Calculated properties

* As$_{3}$In$_{6}$NP$_{2}$ (P1, no. 1), neutral phosphorus vacancy (V$_{P}$) (site 2 of 2), 24-atom host supercell, chemical potentials taken from the elemental phases: HSE06 (remark: doubtful: it includes the strain energy of another functional's geometry) defect formation enthalpy ΔH$_{f}$ 2.34 eV
* VAu3 (P63/mmc), (0001) surface, 4.6 Å film: r2SCAN (remark: not the ground state) E$_{vac}$ − E$_{F}$ 4.76 eV
* Ir$_{2}$LaScTi(100) surface (I-4m2, no. 119), 4.3 Å thick film: TM (remark: doubtful: it includes the strain energy of another functional's geometry) surface energy 1.56 J/m2
* AlCu$_{3}$Ti$_{4}$ (P4mm, no. 99), substitutional hafnium impurity at the titanium site (Hf$_{Ti}$) (site 2 of 4), substituted fraction x = 1/16: PBEsol density of states within about 0.4 eV of the Fermi energy 0.580 states/eV per atom